Computed values

| Formula | System | Functional | Remark | Result |
|---|---|---|---|---|
| SiOCH modeled as methylated amorphous SiO₂ with 2.8 Si-CH₃ and 1.4 OH groups per nm², following O-H* + MoOF₄ → O-MoOF₃* + HF | reaction MoOF3* + H2 → MoHF3(OH)*, 1.45 nm² periodic slab model | ωB97M-V//r2SCAN+rVV10 | not checked against measurements; one patch of a glass that a learned potential made; the adsorbed and transition states count from slightly different forms of the surface; the reference surface relaxed to a lower form; the slab may have a lower form | ΔE‡ (from the adsorbed state) 2.33 eV |
| Si(100)-(2×1), with one F on each dimer atom | etch step F2(g) → F (on a further Si and a further Si) + F (on a further Si), with the surface's Si-Si parted (the first reaction of F2 near the Si-Ge back bond of (*Ge)SiF3; once the site has reacted with 2 F2; Ge in place of two of the site's Si neighbours), 1.18 nm² cell | RPBE//r2SCAN+rVV10 | r2SCAN+rVV10 missed its lab check on barriers; another bond may react more easily; the saddle may be that of another motion | ΔE‡ relative to the adsorbed state 0.20 eV; saddle-point energy relative to the separated reactants 0.34 eV; energy barrier for the back reaction 5.08 eV; overall activation energy, taken as the largest climb from any state to a later one 0.34 eV |